* beta-trisilicon tetranitride, C interstitial (Cᵢ), charge 0, spin 1, about Cs symmetry, nucleus: Si with 3 N at 1.72 to 1.73 Å and 1 C at 1.86 Å, 2.55 Å from the atom with the most spin, mean of 2 alike: HSE net spin on the atom (in its Voronoi cell) 0.058 electrons, net s spin on the atom (in its PAW sphere) 0.017 electrons, net p spin on the atom (in its PAW sphere) 0.026 electrons, net d spin on the atom (in its PAW sphere) 0.004 electrons
* amorphous SiO2 with 4.1 OH per nm², band of the symmetric C-H stretch of CH2 bonded to C and Si (one mode per cell) at the reacting site after the step O-H* + Si(nPr)(OMe)3 → O-Si(nPr)(OMe)2* + MeOH, 1.5 nm² cell: GGA-PBEsol (remark: not checked against measurements; one small patch, and a learned potential made the glass; the product may have lower forms) infrared intensity (per cell, field normal to the surface) 0.2 km/mol
* amorphous HfSiO4, one Ar atom, at one cell's bottleneck, in a ring of 3 Hf, 4 Si and 7 O atoms, centred 1.53 Å from the nearest atom of the undisturbed glass, closest contact Ar to O 2.58 Å: transition-state theory on r2SCAN+rVV10 (remark: not checked against measurements; a learned potential made the glass; uncertain by an order of magnitude or more; a real film may be far more permeable) log10 of the permeability in mol/(m s Pa) (that cell's, dilute gas, 25 °C) -50.8, log10 of the permeability in mol/(m s Pa) (that cell's, dilute gas, 200 °C) -37.3, log10 of the permeability in mol/(m s Pa) (that cell's, dilute gas, 400 °C) -30.4, log10 of the permeability in mol/(m s Pa) (that cell's, dilute gas, 900 °C) -23.4
* NH3 adsorbed on bare Ag(111), coverage 0.87 per nm², intact: RPBE (remark: the same calculation in r2SCAN+rVV10 missed its lab check) adsorption energy (negative if bound) -0.15 eV